Computed values

At the HSE06 level, a Sc vacancy in cubic Sc2O3 (Sc site type: 6 × O at mean 2.12 Å, spin polarization 1 μB at q = -2 and 0 μB at q = -3) (remark: one charge is never the lowest (negative U); such values missed their lab check) shows a Franck–Condon shift d_FC in charge state -2, from the geometry of charge state -3 of 1.02 eV, a S_HR in charge state -2, from the geometry of charge state -3 of 19, an effective phonon energy at charge -2, -2/-3 configuration coordinate of 46 meV, a Franck–Condon shift d_FC in charge state -3, from the geometry of charge state -2 of 1.35 eV, a S_HR in charge state -3, from the geometry of charge state -2 of 24 and an effective phonon energy at charge -3, -2/-3 configuration coordinate of 52 meV. At the ωB97X-D3(BJ) level, the gas-phase ligand exchange Rh(CH2CHCH2)3 + Al(N(CH3)2)3 → Rh(CH2CHCH2)2(N(CH3)2) + Al(CH2CHCH2)(N(CH3)2)2 shows a length of the reacting Rh–C bond in the first reactant of 2.13 Å, a Mayer bond order of the first reactant's reacting rhodium–carbon bond of 1.77, a Hirshfeld atomic charge on rhodium in reactant 1 of 0.39 e, an Al–N interatomic distance for the bond undergoing reaction in the second reactant of 1.78 Å, a BO_Mayer(Al–N) of the reacting bond in reactant 2 of 1.11 and a Hirshfeld charge of the aluminum atom in the second reactant of 0.58 e.